Mn2Ni3 (I4/mmm) was studied in r2SCAN (remark: not the ground state), where its mass density equals 7.904 g/cm³, its average nearest-neighbor distance ⟨d_NN⟩ equals 2.488 Å, its lattice parameter a equals 2.881 Å, its c-axis length equals 14.48 Å and its average Ni-site bond length (10 nearest neighbors) equals 2.573 Å.

Within RPA@r2SCAN, platinous sulfide (PtS) (Fm-3m) is found to have an energy relative to the P42/mmc phase of 514.8 meV/atom.

anti-CdCl2-type cesium monoxide (R-3m) (+1.5% biaxial strain in the (0001) plane) was studied in PBEsol, where its lowest ω_opt(Γ) (< 0 if imaginary) equals 51.51 cm^-1, its mean high-frequency relative permittivity equals 4.590 and its zero-frequency electronic refractive index (directional average) equals 2.142.

ScLu5N6 (C2/m) was studied in PBEsol (remark: without LO-TO splitting), where its highest phonon wavenumber at q = 0 (without LO–TO splitting) equals 596 cm^-1.

C18H16N2O4 (P-1) (-3% biaxial strain in the (100) plane, other dimensions held) was studied in vdW-DF-cx, where its calculated band gap equals 2.55 eV.

C8H6N2O2S4 (P-1) was studied in HSE06+D3(BJ) (remark: doubtful: it includes the strain energy of another functional's geometry), where its heat of formation equals -0.18 eV per atom.

Within r2SCAN, Ag5Tl3 (C2/m) (on the lattice of Ag5Al3) is found to have an electronic density of states near the Fermi level (within about 0.2 eV) of 0.243 states/eV per atom.

Within MACE-MPA-0 (machine-learned potential), Ti2NbVO8 (P2/m) (+0.5% biaxial strain in the (001) plane) is found to have an average volume per atom of 11.3 Å³ per atom.

InScZnO4 (R3m) (-1% biaxial strain in the (0001) plane) was studied in r2SCAN, where its direction-averaged hole mass m_h (harmonic mean) equals 1.745 m₀, its energy difference ΔE with respect to the unstrained lattice equals 2.889 meV/atom and its mean biaxial stress (tension positive) equals -3.524 GPa.

Within AM05, Ba2ScBiN6 (P4/mmm) (+0.8% uniaxial strain along [110]) is found to have an electronic density of states near the Fermi level (within about 0.2 eV) of 1.062 states/eV per atom.

C10H8BrN3O2 (P2_1/m) (-1% biaxial strain in the (001) plane) was studied in r2SCAN (remark: doubtful: the k-points may have missed a band edge, or a crossing of bands), where its direction-averaged hole mass m_h (harmonic mean) equals 4.709 m₀.

Zr2RhCo (R-3m) was studied in HSE06, where its average volume per atom equals 17.3 Å³ per atom.

Within BEEF-vdW, Hf7AlC2N2 (Pmm2) (at 16 GPa) is found to have a calculated band gap of 0.00 eV.

Pb2Mg2S3Se (R3m) was studied in PBEsol, where its direction-averaged hole mass m_h (harmonic mean) equals 0.307 m₀.

Within PBEsol, Mn5Pt4Au (P4/mmm) (spins ferromagnetic) is found to have an average volume per atom of 14.7 Å³ per atom.

Within MACE-MPA-0 (machine-learned potential), BaLaNO (Pca2_1) (remark: doubtful: it relaxed to a cell whose proportions differ from the given one's by over 8%) is found to have an average volume per atom of 23.4 Å³ per atom.